harmonic phonons in HSE06 (as a correction to r2SCAN's, with PBEsol+U's Born charges) gives O7 P2 V2 (P21/c, No. 14) (element: V) a HSE06 rms displacement of V along one axis at 0 K of 0.041 angstrom and a HSE06 rms displacement of V along one axis at 298 K of 0.07 angstrom.